DFT results

pristine (10-10) face of GaN, ordered monolayer of the phosphonic acid C6H6F9O3P (R-PO(OH)2 → RPO3H* + H*, R = 1H,1H,2H,2H-perfluorohexyl, H* on a surface anion), 3.04 × 10¹⁴ molecules/cm², 1 per cell
functional: rev-vdW-DF2
remark: this kind of calculation missed its lab check; such changes were mostly too negative; protons moved, so the layer isn't quite the equation's product
ΔΦ (vacuum level shift, no band bending): 2.29 eV

sinoite (disilicon dinitride oxide), F incorporated on the O sublattice, overall spin moment 1 μB when the defect charge is 0, 0 μB when it is -1, metastable arrangement when it is 0
functional: DD-r2SCAN
remark: one charge is never the lowest (negative U); it has rearranged away from the named sites; such values missed their lab check
vertical emission energy for recombination of a conduction band electron with the defect in charge state 0: 0.60 eV
optical ionization energy (vertical) for electron detrapping from charge -1: 6.34 eV
vertical emission energy for radiative capture of a hole by the defect in charge state -1: 1.71 eV
E_abs for hole photoemission to the valence band from q = 0 (vertical): 7.45 eV

α-quartz silicon dioxide, B at an interstitial site, N↑ − N↓ equivalent to 0 μB at q = +3 and 1 μB at q = +2
functional: DD-r2SCAN
remark: one charge is never the lowest (negative U); an unsure charge correction; the carrier changes its orbital on the way; one vibration describes it poorly; from an extrapolated curve; such barriers missed their lab check, and real ones can be far lower
electron capture barrier from Marcus theory (initial charge state +3): 0.17 eV
Marcus activation energy for hole capture by the defect in charge state +2: 0.11 eV

clean Si0.5Ge0.5(100)-p(2×2) with buckled dimers, reacted Si2H6 (split into SiH3 (on Si) and SiH3 (on Ge)), θ = 0.82 nm⁻²
functional: r2SCAN on r2SCAN+rVV10 geometries
remark: one random arrangement of the alloy; other products may be lower
adsorbate-induced vacuum level shift relative to the adsorbate-free surface: -0.11 eV

ZrSi2 (Cmcm), P trapped at a vacancy of Zr, P next to 2 Si and 5 Zr, one Si atom moved from its own site to a site of Zr
functional: r2SCAN+rVV10 on rescaled r2SCAN geometries
remark: not checked against measurements
binding energy of interstitial phosphorus to the vacancy excluding ZPE (positive for attraction): 2.48 eV
trapping energy of interstitial phosphorus at the vacancy (positive if trapping is favourable, including r2SCAN zero-point energy): 2.48 eV

Co-substituted wurtzite ZnO (8.33% cation-site substitution), σ = 0, Zn44Co4O48 SQS (one configuration), lowest path found for P reversal of 48 f.u., no constraint on the path
functional: r2SCAN meta-GGA
remark: not checked against measurements; a structure has almost no gap, so the k-mesh may be too coarse
ferroelectric switching barrier: 61.2 meV per formula unit

reaction NiCp(NO)* → Ni(cyclo[CCHCHCHCH])(NO)* + H* on Ni-terminated δ-Ni2Si(100) (axes b < a < c) precovered with 5.7 CH3 per nm², supercell area of 1.05 nm²
functional: harmonic transition-state theory on r2SCAN+rVV10//rev-vdW-DF2
remark: the same calculation in rev-vdW-DF2 missed its lab check on clean surfaces' barriers; the layer rearranges into a higher form than its reference, and a lower one may exist; may be too fast, as any rise to the separated fragments isn't counted
log10(k_1/s⁻¹), forward step, T = 200 °C: -0.1
log10(k_1/s⁻¹), forward step, T = 300 °C: 2.4
log10(k_1/s⁻¹), forward step, T = 400 °C: 4.1
common logarithm of the reaction probability per surface collision from the gas phase at 300 °C, layer blocking not included: -0.5

one B atom on free-standing monolayer h-BN with a four-atom hole (one N and its three neighbours) whose 6 rim atoms are replaced by O
functional: HSE06-D3(BJ) on r2SCAN+rVV10 geometries
remark: r2SCAN+rVV10 missed the one such barrier measured; the top is that of leaving the landing site, not of the opening itself; changing places with one of the sheet's atoms may be far easier; partly strain, at r2SCAN+rVV10's lattice constant
activation energy for crossing the sheet from the site where it lands: 2.33 eV
saddle-point energy for passage through the sheet relative to the isolated atom: -0.10 eV
transmission transition-state energy referenced to the adsorbed atom on the undefected layer: 0.49 eV